Formula & Space group & Method & Result \\
\hline
C₁₄H₉ClN₄O₅S & P-1 & r2SCAN+rVV10 & 2p orbital population per C atom (occupied states) 2.5; normalized first moment of the occupied C 2p projected density of states about the VBM -5.38 eV; 1s orbital population per H atom (occupied states) 0.6; normalized first moment of the occupied H 1s projected density of states about the VBM -6.61 eV; 2p orbital population per O atom (occupied states) 4.4; normalized first moment of the occupied O 2p projected density of states about the VBM -4.14 eV \\
FrAmW₂O₈ & P-1 & r2SCAN+U & 2p orbital population per O atom (occupied states) 4.8; normalized first moment of the occupied O 2p projected density of states about the VBM -3.75 eV \\
Na₄Zr₅O₁₂ & P-3m1 & DFT (r2SCAN) & 4d orbital population per Zr atom (occupied states) 1.8; normalized first moment of the occupied Zr 4d projected density of states about the VBM -3.11 eV; 2p orbital population per O atom (occupied states) 5.0; normalized first moment of the occupied O 2p projected density of states about the VBM -2.10 eV \\
Ru₂HfSb & P4/mmm & DFT (r2SCAN) & 4d orbital population per Ru atom (occupied states) 7.5; centre of gravity of the occupied Ru 4d states with respect to the Fermi energy -2.98 eV; 5d orbital population per Hf atom (occupied states) 2.9; centre of gravity of the occupied Hf 5d states with respect to the Fermi energy -3.74 eV; 5s orbital population per Sb atom (occupied states) 1.4; centre of gravity of the occupied Sb 5s states with respect to the Fermi energy -11.29 eV \\
Sn₂Se₃ & Pnma & r2SCAN+rVV10 & 5s orbital population per Sn atom (occupied states) 1.6; normalized first moment of the occupied Sn 5s projected density of states about the VBM -6.41 eV; 5p orbital population per Sn atom (occupied states) 1.9; 4p orbital population per Se atom (occupied states) 4.4; normalized first moment of the occupied Se 4p projected density of states about the VBM -2.55 eV \\
Ca₁₀Pt₇Ge₃ & P6₃/mcm & DFT (r2SCAN) & 5d orbital population per Pt atom (occupied states) 9.4; centre of gravity of the occupied Pt 5d states with respect to the Fermi energy -3.15 eV; 4s orbital population per Ge atom (occupied states) 1.6; centre of gravity of the occupied Ge 4s states with respect to the Fermi energy -8.80 eV; 4p orbital population per Ge atom (occupied states) 3.6; centre of gravity of the occupied Ge 4p states with respect to the Fermi energy -2.78 eV \\
Cu2In2Te3S & C2 & r2SCAN+rVV10 & 3d orbital population per Cu atom (occupied states) 9.8; normalized first moment of the occupied Cu 3d projected density of states about the VBM -2.17 eV; 5s orbital population per In atom (occupied states) 1.1; normalized first moment of the occupied In 5s projected density of states about the VBM -6.51 eV; 5p orbital population per In atom (occupied states) 1.7; 5s orbital population per Te atom (occupied states) 1.7 \\
Tl₃Se₂F & C2/c & r2SCAN+rVV10 & 2p orbital population per F atom (occupied states) 5.6; normalized first moment of the occupied F 2p projected density of states about the VBM -4.25 eV \\